First-principles data

Calculations on a free-standing 0.65 nm thick (110) film of Ru2Al3 [I4/mmm] (3 atomic layers, 300 K, current along [1-10]) with PBEsol on rescaled r2SCAN geometries (remark: not checked against measurements) yield a ballistic conductance per width G/W at -0.2 eV relative to the Fermi level of 5.28 G₀/nm, a ballistic conductance per width G/W at -0.1 eV relative to the Fermi level of 5.97 G₀/nm, a ballistic conductance per width G/W at +0.1 eV relative to the Fermi level of 5.11 G₀/nm and a ballistic conductance per width G/W at +0.2 eV relative to the Fermi level of 5.29 G₀/nm. With RPBE on rescaled r2SCAN geometries, we obtain for a free-standing 0.72 nm thick (110) film of ScAl [Pm-3m] (conduction along [1-10] at 300 K, 3 atomic planes thick) (remark: not checked against measurements) a ballistic conductance per unit width of 5.66 G₀/nm, a ballistic conductance per unit area of 0.606 ×10¹⁵ S/m², a Sharvin conductance per unit area relative to the bulk value of 1.56 and a conductivity relative to bulk at the same constant relaxation time of 1.04. With RPBE on rescaled r2SCAN geometries, we obtain for a free-standing 0.66 nm thick (112) film of niobium phosphide [I41md] (asymmetric slab of 6 atomic layers, ordered H adlayer of 3.4 atoms/nm² on the Nb-terminated top surface, T = 300 K, transport along [11-1]) (remark: not checked against measurements) a ballistic conductance per unit width of 1.97 G₀/nm, a ballistic conductance per unit area of 0.231 ×10¹⁵ S/m², a Sharvin conductance per unit area relative to the bulk value of 6.28 and a conductivity relative to bulk at the same constant relaxation time of 3.70. With PBEsol + non-self-consistent spin-orbit coupling on rescaled r2SCAN geometries, we obtain for a free-standing 0.42 nm thick (110) film of osmium monosilicide [Pm-3m] (conduction along [001] at 300 K, 2 atomic planes thick) (remark: not checked against measurements) a ballistic conductance per width G/W at -0.2 eV relative to the Fermi level of 4.70 G₀/nm, a ballistic conductance per width G/W at -0.1 eV relative to the Fermi level of 3.66 G₀/nm, a ballistic conductance per width G/W at +0.1 eV relative to the Fermi level of 5.43 G₀/nm and a ballistic conductance per width G/W at +0.2 eV relative to the Fermi level of 5.39 G₀/nm. With PBEsol + non-self-consistent spin-orbit coupling on rescaled r2SCAN geometries, we obtain for a free-standing 1.31 nm thick (0001) film of tantalum disilicide [P6222] (conduction along [10-10] at 300 K, 6 atomic planes thick) (remark: not checked against measurements) a ballistic conductance per width G/W at -0.2 eV relative to the Fermi level of 8.08 G₀/nm, a ballistic conductance per width G/W at -0.1 eV relative to the Fermi level of 8.13 G₀/nm, a ballistic conductance per width G/W at +0.1 eV relative to the Fermi level of 8.66 G₀/nm and a ballistic conductance per width G/W at +0.2 eV relative to the Fermi level of 7.91 G₀/nm. With PBEsol + non-self-consistent spin-orbit coupling on rescaled r2SCAN geometries, we obtain for a free-standing 1.17 nm thick (10-10) film of Pt2Al3 [P-3m1] (10-atomic-layer slab, Al termination on both surfaces, 300 K, current ∥ [1-210]) (remark: not checked against measurements) a ballistic conductance per width G/W at -0.2 eV relative to the Fermi level of 5.83 G₀/nm, a ballistic conductance per width G/W at -0.1 eV relative to the Fermi level of 5.53 G₀/nm, a ballistic conductance per width G/W at +0.1 eV relative to the Fermi level of 4.78 G₀/nm and a ballistic conductance per width G/W at +0.2 eV relative to the Fermi level of 5.18 G₀/nm. Calculations on a free-standing 0.21 nm thick (11-20) film of Pd2Al3 [P-3m1] (1-atomic-layer slab, [1-100] transport direction, 300 K) with RPBE on rescaled r2SCAN geometries (remark: not checked against measurements) yield a ballistic conductance per width G/W at -0.2 eV relative to the Fermi level of 2.42 G₀/nm, a ballistic conductance per width G/W at -0.1 eV relative to the Fermi level of 2.61 G₀/nm, a ballistic conductance per width G/W at +0.1 eV relative to the Fermi level of 2.96 G₀/nm and a ballistic conductance per width G/W at +0.2 eV relative to the Fermi level of 2.84 G₀/nm. With PBEsol on rescaled r2SCAN geometries, we obtain for a free-standing 2.98 nm thick (001) film of titanium disilicide [Fddd] (a < b < c setting, 14 atomic layers thick, ordered N adlayer on the top surface at 5.1 atoms/nm², T = 300 K, transport along [100]) (remark: not checked against measurements; functionals differ widely on its moments) a ballistic conductance per width G/W at -0.2 eV relative to the Fermi level of 23.3 G₀/nm, a ballistic conductance per width G/W at -0.1 eV relative to the Fermi level of 21.5 G₀/nm, a ballistic conductance per width G/W at +0.1 eV relative to the Fermi level of 19.4 G₀/nm and a ballistic conductance per width G/W at +0.2 eV relative to the Fermi level of 19.7 G₀/nm. With DFT (r2SCAN), we obtain for a free-standing 1.73 nm thick (010) film of zirconium disilicide [Cmcm] (11-atomic-layer slab, both surfaces Si-terminated, unrelaxed spacing of 2.14 Å to the subsurface Zr layer, T = 300 K, transport along [001]) (remark: not checked against measurements) a ballistic conductance per width G/W at -0.2 eV relative to the Fermi level of 13.4 G₀/nm, a ballistic conductance per width G/W at -0.1 eV relative to the Fermi level of 13.2 G₀/nm, a ballistic conductance per width G/W at +0.1 eV relative to the Fermi level of 11.2 G₀/nm and a ballistic conductance per width G/W at +0.2 eV relative to the Fermi level of 10.6 G₀/nm. With PBEsol on rescaled r2SCAN geometries, we obtain for a free-standing 1.6 nm thick (110) film of ditantalum silicide [I4/mcm] (15-atomic-layer slab, both surfaces Ta-terminated, unrelaxed spacing of 0.75 Å to the subsurface Si layer, T = 300 K, transport along [001]) (remark: not checked against measurements) a ballistic conductance per unit width of 13.0 G₀/nm, a ballistic conductance per unit area of 0.633 ×10¹⁵ S/m², a Sharvin conductance per unit area relative to the bulk value of 1.26 and a conductivity relative to bulk at the same constant relaxation time of 1.08. With DFT-PBEsol, we obtain for a free-standing 0.4 nm thick (111) film of Ni [Fm-3m] (2 atomic layers, 300 K, current along [10-1]) (remark: not checked against measurements) a ballistic conductance per width G/W at -0.2 eV relative to the Fermi level of 9.41 G₀/nm, a ballistic conductance per width G/W at -0.1 eV relative to the Fermi level of 9.30 G₀/nm, a ballistic conductance per width G/W at +0.1 eV relative to the Fermi level of 9.72 G₀/nm and a ballistic conductance per width G/W at +0.2 eV relative to the Fermi level of 9.88 G₀/nm. Calculations on a free-standing 2.84 nm thick (111) film of Al2Sc [Fd-3m] (25-atomic-layer slab, both surfaces Al-terminated, unrelaxed spacing of 1.64 Å to the subsurface Sc layer, T = 300 K, transport along [10-1]) with DFT (r2SCAN) (remark: not checked against measurements) yield a ballistic conductance per width G/W at -0.2 eV relative to the Fermi level of 17.9 G₀/nm, a ballistic conductance per width G/W at -0.1 eV relative to the Fermi level of 18.1 G₀/nm, a ballistic conductance per width G/W at +0.1 eV relative to the Fermi level of 13.6 G₀/nm and a ballistic conductance per width G/W at +0.2 eV relative to the Fermi level of 12.3 G₀/nm.